Calculated properties

Q: What does ωB97M-V//ωB97X-D3(BJ) give for the gas-phase dissociative ionization e⁻ + AlCl2(OtBu) → AlCl2⁺ + OtBu + 2 e⁻ (remark: not checked against measurements)?
A: The thermochemical threshold at 0 K is 12.72 eV.

Task: estimate the r2SCAN result for a free-standing 0.44 nm thick (0001) film of NbSi2 [P6222] (2 atomic layers) (remark: not checked against measurements).
Answer: E − E_bulk per atom at 0 K 0.924 eV atom⁻¹ and energy relative to bulk, normalised to the nominal surface area (T = 0 K) 2.22 J/m²